DFT results

| Crystal | Case | Theory | Remark | Result |
|---|---|---|---|---|
| hydroxylated α-Al2O3(0001) (15.3 bridging OH/nm²) | Br atom (bonded to B; accepting 2 H bonds from O; one of 3 alike) of intact adsorbed BBr3, 0.73 nm⁻² coverage | HSE06 ΔSCF on r²SCAN+rVV10 geometries | its lab check passed, but had no case like this; a bond of the surface opens | Br 3d5/2 binding energy (referenced to the vacuum level of the adsorbate-free surface, calibrated to one measured line) 73.51 eV |
| bare RuAl(110) surface | Br atom (bonded to Si, and to Ru of the surface; one of 2 alike) of intact adsorbed SiBr4, 1.00 nm⁻² coverage | PBEsol ΔSCF on r²SCAN+rVV10 geometries | its lab check passed, but had no case like this; at best metastable, as a reacted form is lower | Br 3d5/2 binding energy (referenced to the Fermi level, calibrated to one measured line) 70.38 eV |
| clean Ru(0001) surface | Br atom (bonded to Ti, and to Ru of the surface; one of 2 alike) of intact adsorbed TiBr4, 0.99 nm⁻² coverage | r²SCAN ΔSCF on r²SCAN+rVV10 geometries | its lab check passed, but had no case like this; partly dissociated, with a bond stretched by over 18% | Br 3d5/2 binding energy (referenced to the Fermi level, calibrated to one measured line) 69.08 eV |
| gaseous dibromosilane (SiH2Br2) | Br atom (bonded to Si; one of 2 alike), isolated molecular species | r²SCAN ΔSCF on r²SCAN+rVV10 geometries | - | Br 3d5/2 CEBE (vs. vacuum, calibrated to one measured line) 76.46 eV; ΔBE(Br 3d5/2) vs. Br bonded to H in HBr(g) -0.90 eV; Br 3d5/2 CLS in the initial-state approximation, relative to Br bonded to H in isolated HBr molecules -0.04 eV; screening term in ΔEB(Br 3d5/2) relative to H-bound Br in HBr(g) -0.86 eV |
| bare NiSi(010), in the setting Pnma, whose b is the shortest axis | Br atom (in Br3Si; bonded to Si; one of 2 alike) of reacted SiBr4 (split into Br3Si (on Ni and Si) and Br (on Si)), coverage 0.89 per nm² | PBEsol ΔSCF on r²SCAN+rVV10 geometries | its lab check passed, but had no case like this; the thin slab distorts; the surface is metastable, as it has a lower form; other products may be lower | Br 3d5/2 binding energy (referenced to the Fermi level, calibrated to one measured line) 69.64 eV |
| (111) face of TiN with a full O adlayer, one-third H-capped, occupying the positions of the missing next N layer | Br atom (no bond to the surface; accepting 2 H bonds from O) of reacted HBr (split into Br (with no bond to the surface) and H (on O)), 1.08 nm⁻² coverage | PBEsol ΔSCF on r²SCAN+rVV10 geometries | its lab check passed, but had no case like this; an idealized termination; other products may be lower | Br 3d5/2 binding energy (referenced to the Fermi level, calibrated to one measured line) 68.01 eV |
| clean Rh(111) surface | Br atom (bonded to H, and to Rh of the surface) of intact adsorbed HBr, 1.01 nm⁻² coverage | PBEsol ΔSCF on r²SCAN+rVV10 geometries | at best metastable, as a reacted form is lower | Br 3d5/2 binding energy (referenced to the Fermi level, calibrated to one measured line) 70.43 eV |
| bare GaN(10-10) surface | Br atom (bonded to Ga of the surface) of reacted HBr (split into Br (on Ga) and H (on N)), 1.01 nm⁻² coverage | r²SCAN ΔSCF on r²SCAN+rVV10 geometries | its lab check passed, but had no case like this; other products may be lower | Br 3d5/2 binding energy (referenced to the vacuum level of the adsorbate-free surface, calibrated to one measured line) 73.70 eV |
| hydroxylated monoclinic HfO2(-111) surface (2.3 terminal OH/nm², 2.3 bridging OH/nm²) | Br atom (in Br3Hf; bonded to Hf, and to Hf of the surface; one of 2 alike) of reacted HfBr4 (split into Br3Hf (on Hf and O) and Br (on Hf)), 0.76 nm⁻² coverage | HSE06 ΔSCF on r²SCAN+rVV10 geometries | its lab check passed, but had no case like this; other products may be lower | Br 3d5/2 binding energy (referenced to the vacuum level of the adsorbate-free surface, calibrated to one measured line) 74.24 eV |
| bare NiAl(110) surface | Br atom (bonded to Al and 2 Ni of the surface) of adsorbed atomic Br, 1.08 nm⁻² coverage | PBEsol ΔSCF on r²SCAN+rVV10 geometries | its lab check passed, but had no case like this | Br 3d5/2 binding energy (referenced to the Fermi level, calibrated to one measured line) 69.29 eV |
| AlN(0001) surface with 3/4 of the topmost Al atoms terminated by NH2 and the remaining 1/4 by NH3 | Br atom (no bond to the surface; accepting 3 H bonds from N) of reacted HBr (split into Br (with no bond to the surface) and H (on N)), 1.00 nm⁻² coverage | r²SCAN ΔSCF on r²SCAN+rVV10 geometries | its lab check passed, but had no case like this; the slab has an unscreened polarization field; the slab's own field lowers the top's lines by roughly 0.55 eV against the substrate's; other products may be lower | Br 3d5/2 binding energy (referenced to the vacuum level of the adsorbate-free surface, calibrated to one measured line) 71.16 eV |
| Si(100)-(2×1), with one OH and one H on each dimer, and every OH on the same side of the row | Br atom (in HBr; bonded to H; accepting an H bond from O) of reacted HBr (split into Br (with no bond to the surface) and H (on O)), coverage 0.85 per nm² | r²SCAN ΔSCF on r²SCAN+rVV10 geometries | its lab check passed, but had no case like this; other products may be lower | Br 3d5/2 binding energy (referenced to the vacuum level of the adsorbate-free surface, calibrated to one measured line) 72.80 eV |
| clean Cu(111) surface | Br atom (bonded to Al, and to 2 Cu of the surface) of intact adsorbed AlBr3, 1.14 nm⁻² coverage | PBEsol ΔSCF on r²SCAN+rVV10 geometries | its lab check passed, but had no case like this | Br 3d5/2 binding energy (referenced to the Fermi level, calibrated to one measured line) 69.01 eV |
| gaseous boron tribromide (BBr3) | Br atom (bonded to B; one of 3 alike), isolated molecular species | RPBE ΔSCF on r²SCAN+rVV10 geometries | - | Br 3d5/2 CEBE (vs. vacuum, calibrated to one measured line) 76.62 eV; ΔBE(Br 3d5/2) vs. Br bonded to H in HBr(g) -0.74 eV |